DFT results

Within r²SCAN, a Ga atom (bonded to 4 O; 3.54 Å from the defect) at an O vacancy (charge 0; the missing O was bonded to 3 In; nearest metals In at 1.7 Å, In at 2.1 Å, In at 2.4 Å, Ga at 2.9 Å and Ga at 3.5 Å) in amorphous InGaZnO4 cooled from the melt at 3 K/ps (remark: not checked against measurements; a learned potential made the glass; with the core hole its sign may differ) is found to have a Ga 1s XPS binding energy shift (initial-state approximation) referenced to the mean of all Ga sites in the defect-free film of -0.25 eV and a Ga 1s binding energy shift in the initial-state approximation, relative to the same atom without the defect of 0.16 eV. A Ga atom (bonded to 4 O; 3.93 Å from the defect) at an O vacancy (charge +2; the missing O was bonded to 2 In and 1 Ga; nearest metals In at 2.2 Å, In at 2.2 Å, Ga at 2.3 Å, Ga at 3.5 Å and Ga at 3.5 Å) in a-InGaO (In:Ga = 1:1) was studied in r²SCAN (remark: not checked against measurements; a learned potential made the glass; without the cell's charged background, about 0.2 eV higher per unit of positive charge; with the core hole its sign may differ), where its Ga 1s XPS binding energy shift (initial-state approximation) referenced to the mean of all Ga sites in the defect-free film equals 0.04 eV and its Ga 1s binding energy shift in the initial-state approximation, relative to the same atom without the defect equals 0.06 eV. Within r²SCAN, a Ga atom (neighbours O at 1.83, 1.83, 1.83 and 1.89 Å; nearest metal Zn at 2.82 Å; 3.97 Å from the defect) at interstitial H (charge +1; as a hydroxyl; nearest metals Zn at 2.2 Å, Zn at 2.4 Å, Ga at 2.4 Å, Zn at 2.5 Å and Zn at 2.5 Å) in a-InGaZnO (In:Ga:Zn = 1:3:2) (remark: not checked against measurements; a learned potential made the glass; without the cell's charged background, about 0.2 eV higher per unit of positive charge; with the core hole its sign may differ) is found to have a Ga 1s XPS binding energy shift (initial-state approximation) referenced to the mean of all Ga sites in the defect-free film of 0.12 eV and a Ga 1s binding energy shift in the initial-state approximation, relative to the same atom without the defect of 0.55 eV. Within r²SCAN, a Ga atom (bonded to 5 O; 3.56 Å from the defect) at an O vacancy holding one H (charge +1; as H on metal; the missing O was bonded to 3 Ga; nearest metals Ga at 1.7 Å, Ga at 1.9 Å, Ga at 2.5 Å, Ga at 3.1 Å and Ga at 3.5 Å) in amorphous Ga2O3 (remark: not checked against measurements; a learned potential made the glass; without the cell's charged background, about 0.2 eV higher per unit of positive charge; with the core hole its sign may differ) is found to have a Ga 1s XPS binding energy shift (initial-state approximation) referenced to the mean of all Ga sites in the defect-free film of -0.03 eV and a Ga 1s binding energy shift in the initial-state approximation, relative to the same atom without the defect of 0.09 eV. Within r²SCAN, a Ga atom (bonded to 5 O; 3.67 Å from the defect) at an O vacancy (charge 0; the missing O was bonded to 1 In and 2 Ga; nearest metals Ga at 1.3 Å, Ga at 1.7 Å, In at 2.5 Å, Ga at 3.1 Å and Ga at 3.4 Å) in a-InGaZnO (In:Ga:Zn = 1:4:1) (remark: not checked against measurements; a learned potential made the glass; with the core hole its sign may differ) is found to have a Ga 1s XPS binding energy shift (initial-state approximation) referenced to the mean of all Ga sites in the defect-free film of -0.47 eV and a Ga 1s binding energy shift in the initial-state approximation, relative to the same atom without the defect of -0.05 eV. Within r²SCAN, a Ga atom (bonded to 4 O; to 5 O without the defect; 3.63 Å from the defect) at interstitial H (charge +1; as a hydroxyl; nearest metals Ga at 2.5 Å, Ga at 2.6 Å, In at 2.7 Å, Ga at 2.7 Å and In at 2.9 Å) in a-InGaO (In:Ga = 1:2) (remark: not checked against measurements; a learned potential made the glass; includes a lasting rearrangement of the glass; without the cell's charged background, about 0.2 eV higher per unit of positive charge; with the core hole its sign may differ) is found to have a Ga 1s XPS binding energy shift (initial-state approximation) referenced to the mean of all Ga sites in the defect-free film of 0.26 eV and a Ga 1s binding energy shift in the initial-state approximation, relative to the same atom without the defect of 0.24 eV.